DFT results

| compound | symmetry | functional | result |
|---|---|---|---|
| C₁₆H₂₀N₄O₄ | P-1, #2 | r2SCAN+rVV10 | elastic constant C45 3.2 GPa; elastic constant C46 -1.3 GPa; elastic constant C56 -1.3 GPa |
| C14H12CoN4 | C2/c | r2SCAN+rVV10 | elastic constant C44 2.4 GPa; elastic constant C55 10.8 GPa; elastic constant C66 8.1 GPa; elastic constant C15 -0.5 GPa; elastic constant C25 -3.1 GPa; elastic constant C35 -4.4 GPa |
| La₂ZnTiO₆ (lanthanum zinc titanate) | P2₁/c, #14 | DFT (r2SCAN) | elastic constant C44 93.8 GPa; elastic constant C55 86.9 GPa; elastic constant C66 62.0 GPa; elastic constant C15 -2.6 GPa; elastic constant C25 2.5 GPa; elastic constant C35 -0.7 GPa |
| NbSbO₅ | C2/c, #15 | DFT (r2SCAN) | elastic constant C11 515 GPa; elastic constant C12 60.9 GPa; elastic constant C13 131 GPa; elastic constant C22 411 GPa; elastic constant C23 127 GPa; elastic constant C33 307 GPa |
| Nb₂Cr₃B₄ | P2₁/c, #14 | DFT (r2SCAN) | elastic constant C46 2.5 GPa |
| Y₄Ni₃Sn | Pmm2, #25 | DFT (r2SCAN) | elastic constant C44 29.4 GPa; elastic constant C55 21.8 GPa; elastic constant C66 39.9 GPa |
| Ba₂InSn₂ | C2/m, #12 | DFT (r2SCAN) | elastic constant C46 -2.6 GPa |
| CuFeCrO₄ | P4₁22, #91 | r2SCAN+U | elastic constant C11 316 GPa; elastic constant C12 143 GPa; elastic constant C13 139 GPa; elastic constant C33 187 GPa; elastic constant C44 84.7 GPa; elastic constant C66 79.3 GPa |